Calculations on monoclinic ordered Pb4CdTe1.5S0.5Se3 (#6) with HSE (remark: doubtful: it includes the strain energy of another functional's geometry) yield a ΔE_mix vs. R3m Pb4CdS2Se3 and R3m Pb4CdTe2Se3 of 4.220 meV atom⁻¹.
Calculations on monoclinic Pb4CdTeSSe3 (#6) with GAM (remark: doubtful: it includes the strain energy of another functional's geometry) yield a ΔE_mix vs. R3m Pb4CdS2Se3 and R3m Pb4CdTe2Se3 of 7.708 meV atom⁻¹.